DFT results

ZnCdHg$_{6}$S$_{4}$Te$_{2}$Se$_{2}$ (space group Cm) by PET-OMAD-S (machine-learned potential) => highest zone-centre vibration of the computed cell 278.9 cm⁻¹, energy of mixing from CdHg3S2TeSe and ZnHg3S2TeSe in the Imm2 structure -0.137 meV/atom
InSb, (110) film, about 8 Å thick, with P for the outermost Sb by HISS (remark: doubtful: this k-mesh is coarse for a metal) => work function 5.15 eV
ZrAuGa(110) surface (space group F$\bar{4}$3m), t$_{film}$ = 4.4 Å by HISS+SOC => ionization potential 4.14 eV
CdCu$_{5}$As$_{2}$S$_{6}$Se$_{2}$ (space group P1), near pair by HISS => density of states within about 0.4 eV of the Fermi level 0.165 states/eV per atom
La2Pt2Au (space group P4/mbm), (101) surface, 12.1 Å film by r2SCAN meta-GGA => surface energy 1.10 J/m2
Y2Fe3Al (space group R-3m), neutral Y vacancy, 24-atom cell by HSE06 hybrid DFT => density of states within about 0.4 eV of the Fermi level 0.601 states/eV per atom, spin polarisation near the Fermi level -30.26 %, largest spin moment on one atom 3.071 μB
ordered Sn$_{0.125}$Si$_{0.375}$Ge$_{0.5}$ (space group Pm) by LC-ωPBE => calculated widest gap near the Fermi level 4.844 eV, calculated gap between filled and empty levels 4.844 eV
InSn$_{3}$(0001) surface (space group P6$_{3}$/mmc), t$_{film}$ = 10.9 Å by optPBE-vdW (remark: doubtful: it includes the strain energy of another functional's geometry) => surface energy 0.33 J/m2
TiRh$_{3}$In$_{2}$ (space group P4/mmm), Hf-on-Ti substitution (Hf$_{Ti}$), 1-in-4 replacement by SCAN+rVV10 => density of states within about 0.4 eV of the Fermi level 0.517 states/eV per atom
alpha-YC$_{2}$, N-on-C substitution (N$_{C}$), 1-in-16 replacement by r2SCAN meta-GGA => substitution energy -0.97 eV
MgZnGa$_{4}$Se$_{6}$Te$_{2}$ (space group C2) by r2SCAN meta-GGA => volume 26.6 Å³/atom
AgSnSb (space group F-43m), (110) surface, 11.9 Å film by r2SCAN meta-GGA => surface energy 0.42 J/m2
Ba$_{2}$Hg (space group I4/mmm), Au-on-Hg substitution (Au$_{Hg}$), 1-in-9 replacement by r²SCAN+D3(BJ)-ATM+SOC => substitution energy -0.09 eV
ZrSnSe4 (space group P21/m), sheet, 1 layer by DFT-LDA => ionization potential 6.02 eV
PdCuSn$_{2}$(11$\bar{2}$0) surface (space group P$\bar{3}$m1), t$_{film}$ = 8.2 Å by HSE06 hybrid DFT => work function 4.42 eV
Ru$_{4}$Pt$_{3}$ (space group I4/mmm) by PET-MAD-S 1.6 (machine-learned potential) => formation energy -0.01 eV/atom